Calculations on an O atom (bonded to 2 In, 1 Ga and 1 Zn at 2.09 to 2.18 Å) in amorphous InGaZnO4 (defect-free, quenched sample 2) with LAK on r²SCAN geometries (remark: such values missed their lab check; a learned potential made the glass) yield an oxygen-17 quadrupolar coupling C_Q of -2.16 MHz.